We ran r²SCAN on α-zirconium and found that its Zr 4d orbital occupancy per atom is 3.1 and its occupied Zr 4d band center relative to the Fermi level is -1.57 eV. When Au₂BaLaZn₂ [P3̄m1] is calculated with r²SCAN, the Ba 5p orbital occupancy per atom is 6.0, the occupied Ba 5p band center relative to the Fermi level is -14.07 eV, the La 5d orbital occupancy per atom is 2.6, the occupied La 5d band center relative to the Fermi level is -2.48 eV, the La 4f orbital occupancy per atom is 0.2 and the occupied La 4f band center relative to the Fermi level is -2.06 eV. When Cs2Li2CeO4 [C2/m] is calculated with r²SCAN, the O 2p orbital occupancy per atom is 5.0 and the band center ε_2p − E_VBM of occupied O states is -1.09 eV. We ran r²SCAN+rVV10 on Fr2KInCl6 [Fm-3m] and found that its K 3p orbital occupancy per atom is 6.0, its band center ε_3p − E_VBM of occupied K states is -10.95 eV, its In 5s orbital occupancy per atom is 0.8, its band center ε_5s − E_VBM of occupied In states is -5.87 eV, its In 5p orbital occupancy per atom is 1.4 and its Cl 3p orbital occupancy per atom is 5.6. We ran r²SCAN on Sr5Pd2Ag [I4/mcm] and found that its Pd 4d orbital occupancy per atom is 9.7, its occupied Pd 4d band center relative to the Fermi level is -2.80 eV, its Ag 4d orbital occupancy per atom is 9.9 and its occupied Ag 4d band center relative to the Fermi level is -4.74 eV. We ran r²SCAN+rVV10 on BaPPt [P2₁/c] and found that its Ba 5p orbital occupancy per atom is 6.0, its occupied Ba 5p band center relative to the Fermi level is -13.96 eV, its Pt 5d orbital occupancy per atom is 9.1, its occupied Pt 5d band center relative to the Fermi level is -3.97 eV, its P 3p orbital occupancy per atom is 4.2 and its occupied P 3p band center relative to the Fermi level is -3.70 eV. We ran r²SCAN on AlMg₂Sr [Cmcm] and found that its Al 3p orbital occupancy per atom is 3.7 and its occupied Al 3p band center relative to the Fermi level is -1.55 eV. When Au₄Ba₂In₃Sn [P4̄m2] is calculated with r²SCAN, the In 5p orbital occupancy per atom is 2.4, the occupied In 5p band center relative to the Fermi level is -2.73 eV, the Sn 5s orbital occupancy per atom is 1.6, the occupied Sn 5s band center relative to the Fermi level is -7.21 eV, the Sn 5p orbital occupancy per atom is 3.0 and the occupied Sn 5p band center relative to the Fermi level is -2.80 eV. We ran r²SCAN on Co₅Mn [Cmmm] and found that its Mn 3d orbital occupancy per atom is 5.8, its occupied Mn 3d band center relative to the Fermi level is -2.41 eV, its Co 3d orbital occupancy per atom is 7.7 and its occupied Co 3d band center relative to the Fermi level is -3.10 eV. We ran r²SCAN on CaLa₂Zn₂ [Cmcm] and found that its La 5d orbital occupancy per atom is 2.8, its occupied La 5d band center relative to the Fermi level is -1.24 eV, its La 4f orbital occupancy per atom is 0.1, its occupied La 4f band center relative to the Fermi level is -0.74 eV, its Zn 3d orbital occupancy per atom is 10 and its occupied Zn 3d band center relative to the Fermi level is -7.17 eV. We ran r²SCAN on MgInGa2 [Cmcm] and found that its Ga 4p orbital occupancy per atom is 2.4 and its occupied Ga 4p band center relative to the Fermi level is -3.23 eV. When BaP₂Si [I4̄2d] is calculated with r²SCAN+rVV10, the Ba 5p orbital occupancy per atom is 6.0, the band center ε_5p − E_VBM of occupied Ba states is -13.41 eV, the Si 3p orbital occupancy per atom is 2.5, the P 3p orbital occupancy per atom is 4.2 and the band center ε_3p − E_VBM of occupied P states is -2.57 eV.